Q: What does PBEsol + Landauer transport give for Mn at the Σ11 (332)[1-10] symmetric tilt grain boundary in fcc Cu (substituting for Cu, 3.34 solute atoms per nm²) (remark: the same calculation in r2SCAN missed its lab check on pure metals' clean boundaries; the functionals differ widely on the added resistance; what a magnetic solute adds depends strongly on the functional; may not be converged)?
A: The specific resistance added to the clean boundary's is 0.095 fΩ m², the specific resistance is 0.276 fΩ m², the mean electron reflection probability is 23.7 % and the Landauer conductance per area is 0.8569 ×10¹⁵ S/m².

Q: What does r²SCAN + Landauer transport give for H at the Σ13(510)[001] symmetric tilt GB in bcc Mo (interstitial segregant, 1.32 atoms/nm² of boundary) (remark: this method missed its lab check on pure metals' clean boundaries; may not be converged)?
A: The specific resistance added to the clean boundary's is -0.035 fΩ m², the specific resistance is 0.553 fΩ m², the mean electron reflection probability is 40.6 % and the Landauer conductance per area is 0.7334 ×10¹⁵ S/m².

Q: What does LDA + Landauer transport give for cobalt on the Al sublattice at the Σ3 (111)[1$\bar{1}$0] symmetric tilt grain boundary in NiAl with the CsCl structure (1.76 solutes per nm² of boundary) (remark: the same calculation in r2SCAN missed its lab check on pure metals' clean boundaries; what a magnetic solute adds depends strongly on the functional; may not be converged)?
A: The specific resistance added to the clean boundary's is 0.362 fΩ m², the specific resistance is 1.04 fΩ m², the mean electron reflection probability is 53.0 % and the Landauer conductance per area is 0.5096 ×10¹⁵ S/m².

Q: What does PBEsol + Landauer transport give for C at the asymmetric 86° grain boundary (8 -9 1 5)/(4 -3 -1 -15) in hcp Ru (lowest arrangement found, 3.86 solute atoms per nm²) (remark: the same calculation in r2SCAN missed its lab check on pure metals' clean boundaries; the solute changed the boundary's structure)?
A: The specific resistance added to the clean boundary's is -0.020 fΩ m², the specific resistance is 0.796 fΩ m², the mean electron reflection probability (incident from the (8 -9 1 5) grain) is 53.5 %, the mean electron reflection probability (incident from the (4 -3 -1 -15) grain) is 59.5 % and the Landauer conductance per area is 0.7101 ×10¹⁵ S/m².

Task: estimate the LAK + Landauer transport result for Mg substituting for Al at the (101)[010] symmetric tilt grain boundary in θ-CuAl$_2$ (1.08 solutes per nm² of boundary) (remark: the same calculation in r2SCAN missed its lab check on pure metals' clean boundaries; a lower structure of the clean boundary exists; may not be converged).
Answer: specific resistance added to the clean boundary's 0.030 fΩ m², specific resistance 0.706 fΩ m², mean electron reflection probability 40.3 % and Landauer conductance per area 0.5711 ×10¹⁵ S/m²

Q: What does r²SCAN + Landauer transport give for interstitial C at the Σ5 (310)[001] symmetric tilt grain boundary in L12 Al3Sc (0.95 solute atoms per nm²) (remark: this method missed its lab check on pure metals' clean boundaries; may not be converged)?
A: The specific resistance added to the clean boundary's is 0.18 fΩ m², the specific resistance is 1.98 fΩ m², the mean electron reflection probability is 53.3 % and the Landauer conductance per area is 0.2700 ×10¹⁵ S/m².

Q: What does r²SCAN + Landauer transport give for the fcc Rh Σ11 (113)[1$\bar{1}$0] symmetric tilt GB with P at the boundary (interstitial segregant, 2.78 atoms/nm² of boundary) (remark: this method missed its lab check on pure metals' clean boundaries; may not be converged)?
A: The specific resistance added to the clean boundary's is 0.094 fΩ m², the specific resistance is 0.288 fΩ m², the mean electron reflection probability is 40.5 % and the Landauer conductance per area is 1.405 ×10¹⁵ S/m².

Task: estimate the PBEsol + Landauer transport result for an interstitial nitrogen impurity at the (011) twin interface in C54 TiSi$_2$ (solute density 3.53 per nm², axis labels chosen so that a < b < c) (remark: the same calculation in r2SCAN missed its lab check on pure metals' clean boundaries).
Answer: specific resistance added to the clean boundary's 0.78 fΩ m², specific resistance 1.56 fΩ m², mean electron reflection probability 48.8 % and Landauer conductance per area 0.3132 ×10¹⁵ S/m²